near-interface Ga dangling bond (3 × N back bonds) with NH2 added, SiO2 on polar Al0.25Ga0.75N faces, 0.6 Å into the Al0.25Ga0.75N from interface 1, the metal face, (0001), of Al0.25Ga0.75N against SiO2 | r²SCAN (remark: one site in one model; a metastable level in HSE06; a lower structure may be missing; the passivant also bonds to other atoms; its depth differs with its charge; the same calculation in HSE06 missed its lab check) | thermodynamic charge-state transition energy (+2/+1) from the valence band top of Al0.25Ga0.75N 0.15 eV
near-interface V_Ga-H defect at Si3N4 on the polar faces of Al0.25Ga0.75N, 3.2 Å into the Al0.25Ga0.75N from interface 1, the metal face, (0001), of Al0.25Ga0.75N against Si3N4 | TASK (remark: one site in one model; a broken-symmetry spin state; the same calculation in HSE06 missed its lab check) | thermodynamic charge-state transition energy (+1/0) from the valence band top of Al0.25Ga0.75N 0.28 eV